DFT results

With PBE, we obtain for orthorhombic TaV₄SnC₃ in Pmn2₁ a shear modulus of 105 GPa and a Young's modulus of 267 GPa. With r²SCAN+U, we obtain for tetragonal CsCrF₃ in P4/mmm a net moment of 0.00 μB per atom. With r²SCAN+rVV10, we obtain for GdWO4Br in P-1 a density of 6.44 g/cm³, an energy above competing phases of -4 meV/atom and a cohesive energy of 6.38 eV/atom. Calculations on orthorhombic CsY₂CuTe₄ in Cmcm with r2SCAN yield a density of 5.49 g/cm³, an energy above competing phases of 28 meV/atom and a cohesive energy of 4.10 eV/atom.